| Compound | Symmetry | System | Method | Remark | Volume [A^3/atom] |
|---|---|---|---|---|---|
| Ga₃PSb₂ | P3m1 | at 1 GPa | mBEEF | doubtful: the cell isn't fully relaxed | 25.4 |
| GeSnS₃Te | P3m1 | - | r2SCAN+D3(BJ) | - | 23.1 |
| VSn | I4/mmm | - | r2SCAN | - | 19.0 |
| InAu₂ | Fd3̄m | - | PBEsol | - | 19.7 |